Calculated properties

CdHg5S2Se4 (space group P1), -1% biaxial strain in the (001) plane by DFT-r2SCAN -> longest distance from Se to its first shell of neighbours 2.675 Å, strain normal to the (001) plane 1.077 %
Na2MgZrSe4 (space group P2/m), +0.5% biaxial strain in the (010) plane by DFT-r2SCAN -> longest distance from Se to its first shell of neighbours 3.039 Å, strain normal to the (010) plane -0.244 %
Ca<sub>6</sub>S<sub>5</sub>Se (space group #12), under 2 GPa by DFT-r2SCAN -> longest distance from Se to its first shell of neighbours 2.885 Å, change in volume -3.075 %
Al<sub>2</sub>Au<sub>2</sub>Se<sub>3</sub>Te (space group #5), under 4 GPa by DFT-r2SCAN -> longest distance from Se to its first shell of neighbours 2.500 Å, change in volume -9.833 %
Pb<sub>5</sub>Se<sub>3</sub>Te<sub>2</sub> (space group #71), under 4 GPa by DFT-r2SCAN -> longest distance from Se to its first shell of neighbours 3.107 Å, change in volume -7.038 %
PdSe<sub>2</sub> (space group #14), under 1 GPa by DFT-PBEsol (remark: doubtful: the cell's symmetry or starting geometry may have kept it from a lower structure) -> longest distance from Se to its first shell of neighbours 2.469 Å, change in volume -2.432 %
Ta2Se3 (space group P21/m), -1% biaxial strain in the (010) plane by DFT-r2SCAN -> longest distance from Se to its first shell of neighbours 3.015 Å, strain normal to the (010) plane 0.734 %
SnPb<sub>4</sub>S<sub>3</sub>Se<sub>2</sub> (space group #44), -3% (100) biaxial strain by DFT-r2SCAN -> longest distance from Se to its first shell of neighbours 3.079 Å, strain normal to the (100) plane 2.340 %
K3GeSe3 (space group C2/m), -2.4% biaxial strain in the (010) plane by DFT-r2SCAN -> longest distance from Se to its first shell of neighbours 2.361 Å, strain normal to the (010) plane 1.829 %
CdZn3Se2Te2 (space group Pm), -1.2% biaxial strain in the (010) plane by DFT-HSE06 -> longest distance from Se to its first shell of neighbours 2.660 Å, strain normal to the (010) plane 0.948 %
ZnInScSe<sub>3</sub> (space group #63), -1% (010) biaxial strain by DFT-r2SCAN -> longest distance from Se to its first shell of neighbours 2.760 Å, strain normal to the (010) plane 0.831 %